Task: estimate the HSE06 ΔSCF on r²SCAN+rVV10 geometries result for a C atom (bonded to 3 H and Al; C-Al 1.96 Å) of intact adsorbed AlMe3 on α-cristobalite SiO2(101) surface with 4.9 single silanol groups per nm² (coverage 0.61 × 10¹⁴ cm⁻²) (remark: its lab check passed, but had no case like this).
Answer: C 1s XPS peak position on a binding-energy scale zeroed at the adsorbate-free surface's vacuum level and calibrated with one measured line 288.43 eV

Q: What does RPBE ΔSCF on r²SCAN+rVV10 geometries give for a C atom (in C4H10Al; bonded to 3 H and C; one of 2 alike) of reacted AlEt3 (split into C4H10Al (on Co) and C2H5 (on Co)) on clean Co(0001) surface (coverage 1.19 × 10¹⁴ cm⁻²) (remark: its lab check passed, but had no case like this; other products may be lower)?
A: The binding energy of the C 1s photoemission line (zero at the Fermi level, calibrated using one measured line) is 284.32 eV.

Q: What does PBEsol ΔSCF on r²SCAN+rVV10 geometries give for a C atom (in C4H10N; bonded to 2 H, N and C; one of 2 alike) of reacted SiH3(NEt2) (split into SiH3 (on Si) and C4H10N (on Si)) on bare Si(100), with buckled dimers (p(2×2)) (coverage 0.85 per nm²) (remark: its lab check passed, but had no case like this; other products may be lower)?
A: The C 1s XPS peak position on a binding-energy scale zeroed at the adsorbate-free surface's vacuum level and calibrated with one measured line is 290.50 eV.

Task: estimate the r²SCAN ΔSCF on r²SCAN+rVV10 geometries result for a C atom (bonded to 3 H and N; C-N 1.40 Å; one of 2 alike) of intact adsorbed SiMe2(NMe2)2 on Ir(111) slab with a p(2×2) array of O adatoms in threefold fcc positions (¼ monolayer) (coverage 0.98 × 10¹⁴ cm⁻²) (remark: its lab check passed, but had no case like this).
Answer: binding energy of the C 1s photoemission line (zero at the Fermi level, calibrated using one measured line) 284.74 eV

Q: What does RPBE ΔSCF on r²SCAN+rVV10 geometries give for a C atom (in C4H10Ga; bonded to 2 H, C and Ga, and to Mo of the surface) of reacted GaEt3 (split into C4H10Ga (on Mo) and C2H5 (on Mo)) on clean Mo(110) surface (coverage 0.89 × 10¹⁴ cm⁻²) (remark: its lab check passed, but had no case like this; other products may be lower)?
A: The binding energy of the C 1s photoemission line (zero at the Fermi level, calibrated using one measured line) is 283.74 eV.

Q: What does r²SCAN ΔSCF on r²SCAN+rVV10 geometries give for a C atom (in C3H9Si; bonded to 3 H and Si) of reacted SiHMe3 (split into C3H9Si (on Ru) and H (on Ru)) on clean Ru(0001) surface (coverage 0.99 × 10¹⁴ cm⁻²) (remark: its lab check passed, but had no case like this; other products may be lower)?
A: The binding energy of the C 1s photoemission line (zero at the Fermi level, calibrated using one measured line) is 283.58 eV.

Q: What does RPBE ΔSCF on r²SCAN+rVV10 geometries give for a C atom (bonded to 3 H and N; one of 2 alike) of intact adsorbed HNMe2 on clean RuAl(110) surface (coverage 1.00 × 10¹⁴ cm⁻²) (remark: its lab check passed, but had no case like this)?
A: The binding energy of the C 1s photoemission line (zero at the Fermi level, calibrated using one measured line) is 285.81 eV.

Q: What does RPBE ΔSCF on r²SCAN+rVV10 geometries give for a C atom (bonded to 3 H and O; one of 4 alike) of intact adsorbed Hf(OMe)4 on clean W(110) surface (coverage 0.88 × 10¹⁴ cm⁻²) (remark: its lab check passed, but had no case like this)?
A: The binding energy of the C 1s photoemission line (zero at the Fermi level, calibrated using one measured line) is 286.05 eV.

Task: estimate the HSE06 ΔSCF on r²SCAN+rVV10 geometries result for a C atom (in C5HF6O2; bonded to H and 2 C) of reacted hexafluoroacetylacetone (enol) (split into C5HF6O2 (on Ti) and H (on O)) on bare anatase TiO2(101) (coverage 0.86 per nm²) (remark: its lab check passed, but had no case like this; other products may be lower).
Answer: C 1s XPS peak position on a binding-energy scale zeroed at the adsorbate-free surface's vacuum level and calibrated with one measured line 290.31 eV

Task: estimate the r²SCAN ΔSCF on r²SCAN+rVV10 geometries result for a C atom (bonded to 3 H and C; one of 3 alike) of intact adsorbed tBuCOOH on amorphous HfO2 with 6.7 OH per nm² (coverage 0.84 per nm²) (remark: its lab check passed, but had no case like this; one small patch, and a learned potential made the glass; at best metastable, as a reacted form is lower).
Answer: C 1s XPS peak position on a binding-energy scale zeroed at the adsorbate-free surface's vacuum level and calibrated with one measured line 289.64 eV

Task: estimate the RPBE ΔSCF on r²SCAN+rVV10 geometries result for a C atom (bonded to 3 H and C) of gaseous 1-dimethylamino-2-propanol (Hdmap) (in the isolated-molecule limit).
Answer: C 1s photoelectron peak position on a vacuum-referenced binding-energy scale calibrated with one experimental line 290.42 eV and C 1s binding energy shift relative to C bonded to 4 H in gas-phase CH4 -0.42 eV

Q: What does r²SCAN ΔSCF on r²SCAN+rVV10 geometries give for a C atom (bonded to H, 2 C and Te; one of 2 alike) of gaseous diisopropyltellurium (Te(iPr)2) (isolated molecule) (remark: its lab check passed, but lacked some of these elements)?
A: The C 1s photoelectron peak position on a vacuum-referenced binding-energy scale calibrated with one experimental line is 290.48 eV, the C 1s binding energy shift relative to C bonded to 4 H in gas-phase CH4 is -0.36 eV, the ΔBE_initial(C 1s) vs. C bonded to 4 H in CH4(g) is 1.38 eV and the core-hole screening part of the C 1s CLS relative to C coordinated to 4 H in an isolated CH4 molecule is -1.74 eV.

Task: estimate the r²SCAN ΔSCF on r²SCAN+rVV10 geometries result for a C atom (in C5H3F6O2; bonded to H, O and 2 C) of reacted hexafluoroacetylacetone (enol) (turned into C5H3F6O2 (with H from the slab, on Si)) on Si0.5Ge0.5(100)(2×1) surface with one hydrogen atom bonded to each end of every dimer (coverage 0.82 × 10¹⁴ cm⁻²) (remark: its lab check passed, but had no case like this; one random arrangement of the alloy; other products may be lower).
Answer: C 1s XPS peak position on a binding-energy scale zeroed at the adsorbate-free surface's vacuum level and calibrated with one measured line 291.97 eV

Q: What does PBEsol ΔSCF on r²SCAN+rVV10 geometries give for a C atom (bonded to O and Mo; one of 4 alike) of intact adsorbed Mo(CO)6 on distorted form of the adsorbate-free c-TaN(100) surface (coverage 0.65 × 10¹⁴ cm⁻²) (remark: its lab check passed, but had no case like this; the thin slab distorts; the surface is metastable, as it has a lower form; the slab is probably too thin, so it may be 0.4 eV off)?
A: The binding energy of the C 1s photoemission line (zero at the Fermi level, calibrated using one measured line) is 286.20 eV.

Q: What does HSE06 ΔSCF on r²SCAN+rVV10 geometries give for a C atom (in CH3O; bonded to 3 H and O, and to La of the surface) of reacted MeOH (split into CH3O (on La) and H (on La and O)) on pristine hexagonal La2O3(0001) (coverage 0.83 × 10¹⁴ cm⁻²) (remark: its lab check passed, but had no case like this; other products may be lower; a little less sure, as it converged slowly)?
A: The C 1s XPS peak position on a binding-energy scale zeroed at the adsorbate-free surface's vacuum level and calibrated with one measured line is 290.82 eV.

Q: What does HSE06 ΔSCF on r²SCAN+rVV10 geometries give for a C atom (in CH3Al; bonded to 3 H and Al) of the adsorbed product of the step O-H* + O-AlMe2* → (O)2AlMe* + CH4 (earlier: AlMe3 monomer binds at O-H and loses Me as CH4) on hydroxylated (0001) surface of α-Al2O3 with a bridging OH density of 15.3 nm⁻² (coverage 0.73 × 10¹⁴ cm⁻²) (remark: its lab check passed, but had no case like this; the product may have lower forms)?
A: The C 1s XPS peak position on a binding-energy scale zeroed at the adsorbate-free surface's vacuum level and calibrated with one measured line is 288.16 eV.

Task: estimate the HSE06 ΔSCF on r²SCAN+rVV10 geometries result for a C atom (bonded to 2 H, O and C; C-O 1.41 Å, C-C 1.51 Å; one of 3 alike) of intact adsorbed Si(OEt)4 on clean amorphous InGaZnO4 (coverage 0.86 × 10¹⁴ cm⁻²) (remark: its lab check passed, but had no case like this; one small patch, and a learned potential made the glass; at best metastable, as a reacted form is lower).
Answer: C 1s XPS peak position on a binding-energy scale zeroed at the adsorbate-free surface's vacuum level and calibrated with one measured line 292.04 eV

Task: estimate the HSE06 ΔSCF on r²SCAN+rVV10 geometries result for a C atom (bonded to 3 H and C; C-C 1.53 Å; one of 2 alike) of gaseous 1,3-diisopropyltriazene (Htriaz) (in the isolated-molecule limit).
Answer: C 1s photoelectron peak position on a vacuum-referenced binding-energy scale calibrated with one experimental line 290.51 eV and C 1s binding energy shift relative to C bonded to 4 H in gas-phase CH4 -0.33 eV

Task: estimate the PBEsol ΔSCF on r²SCAN+rVV10 geometries result for a C atom (bonded to H, 2 C and Ti; one of 10 alike) of gaseous bis(cyclopentadienyl)dimethyltitanium (TiCp2Me2) (in the isolated-molecule limit).
Answer: C 1s photoelectron peak position on a vacuum-referenced binding-energy scale calibrated with one experimental line 290.16 eV and C 1s binding energy shift relative to C bonded to 4 H in gas-phase CH4 -0.68 eV

Task: estimate the RPBE ΔSCF on r²SCAN+rVV10 geometries result for a C atom (bonded to 2 H, C and S) of intact adsorbed EtSH on bare Al(111) (coverage 0.91 per nm²) (remark: its lab check passed, but had no case like this).
Answer: binding energy of the C 1s photoemission line (zero at the Fermi level, calibrated using one measured line) 285.81 eV

Task: estimate the PBEsol ΔSCF on r²SCAN+rVV10 geometries result for a C atom (in C5H7O2; bonded to H and 2 C) of reacted acetylacetone (enol) (split into C5H7O2 (on Ga) and H (on N)) on bare GaN(10-10) (coverage 1.01 per nm²) (remark: its lab check passed, but had no case like this; other products may be lower).
Answer: C 1s XPS peak position on a binding-energy scale zeroed at the adsorbate-free surface's vacuum level and calibrated with one measured line 289.29 eV

Q: What does r²SCAN ΔSCF on r²SCAN+rVV10 geometries give for a C atom (bonded to 3 H and O; one of 4 alike) of intact adsorbed Hf(OMe)4 on bare TiN(100) (coverage 0.86 per nm²) (remark: its lab check passed, but had no case like this)?
A: The binding energy of the C 1s photoemission line (zero at the Fermi level, calibrated using one measured line) is 287.34 eV.

Q: What does HSE06 ΔSCF on r²SCAN+rVV10 geometries give for a C atom (bonded to H and 2 C, and to Al of the surface; one of 2 alike) of intact adsorbed RuCp2 on clean AlN(10-10) surface (coverage 1.08 × 10¹⁴ cm⁻²) (remark: its lab check passed, but had no case like this; partly dissociated, with a bond stretched by over 18%)?
A: The C 1s XPS peak position on a binding-energy scale zeroed at the adsorbate-free surface's vacuum level and calibrated with one measured line is 289.47 eV.